DFT results

* first intermediate in the aqueous cleavage of the Si-O bond of SiF-O at a corner of the prism Si6O9, on the edge between its two triangles, whose other corners bear H (a cluster model of SiO2) by water (helped by H3PO4), 3 further explicit waters, etchant at 1 mol/L, associative path; at this point: adduct: ωB97M-V/SMD//B3LYP-D4 WBI of the Si–O bond to the leaving group 0.67, IAO net charge q(Si) of the central atom 1.95 e, leaving O atom charge (IAO) -1.00 e
* fourth transition state in the aqueous cleavage of the Si-O bond of SiF3-OZr(OH)3 (a cluster model of a silicate of Zr) by HF, 3 further explicit waters, etchant at 1 mol/L, associative path; at this point: H transfer: ωB97M-V/SMD//B3LYP-D4 WBI of the Si–O bond to the leaving group 0.47, IAO net charge q(Si) of the central atom 1.98 e, leaving O atom charge (IAO) -0.83 e
* the first transition state in the aqueous cleavage of the Si-O bond of Si(OH)F2-OSiH3 (a cluster model of SiO2) by acid hydrolysis with H3O⁺, 4 further explicit waters, etchant at 1 mol/L, associative path; at this point: Si-O forms: ωB97M-V/SMD//B3LYP-D4 WBI of the Si–O bond to the leaving group 0.75, IAO net charge q(Si) of the central atom 2.02 e, leaving O atom charge (IAO) -1.02 e, Wiberg bond order (WBO) of the forming silicon–oxygen bond 0.23
* second intermediate in the aqueous cleavage of the Si-O bond of Si(NH2)2(OH)-OSiH3 (a cluster model of silicon oxynitride) by HF with H3PO4, 3 further explicit waters, etchant at 1 mol/L, its parts already together, associative path; at this point: adduct: ωB97M-V/SMD//B3LYP-D4 WBI of the Si–O bond to the leaving group 0.69, IAO net charge q(Si) of the central atom 1.91 e, leaving O atom charge (IAO) -1.02 e, Wiberg bond order of the new Si–F bond 0.58
* second intermediate of the Si(OH)F2–OSiH3 cluster (modelling SiO2) during hydrolytic cleavage of its Si–O bond in water, 4 further explicit waters, in pure water, associative path; at this point: adduct: ωB97M-V/SMD//B3LYP-D4 WBI of the Si–O bond to the leaving group 0.68, IAO net charge q(Si) of the central atom 1.95 e, leaving O atom charge (IAO) -1.03 e
* the first transition state in the aqueous cleavage of the Si-O bond of SiF3-OAl(OH)3⁻ (a cluster model of a silicate of Al) by acid hydrolysis with H3O⁺, 3 further explicit waters, etchant at 1 mol/L, associative path; at this point: Si-O forms and H transfer: ωB97M-V/SMD//B3LYP-D4 WBI of the Si–O bond to the leaving group 0.79, IAO net charge q(Si) of the central atom 2.02 e, leaving O atom charge (IAO) -1.08 e, Wiberg bond order (WBO) of the forming silicon–oxygen bond 0.41